Calculated properties

Within DFT-HSE06, interstitial H next to interstitial H in HfO2 (Pca21) (charge +1, spin 1/2, about C1 symmetry, nucleus: Hf with 7 O at 2.03 to 2.27 Å, 4.65 Å from the atom with the most spin) (remark: hardly checked against measurements for such a metal; this charge is never the stable one; the electron may be partly the host's own; the orbital term is left out, and may be large; the isotropic part lacks core polarization) is found to have a ¹⁷⁷Hf isotropic hyperfine parameter a_iso of 22.8 MHz and a ¹⁷⁷Hf dipolar HFC A_dip (A∥ = A_iso + 2A_dip) of 0.73 MHz.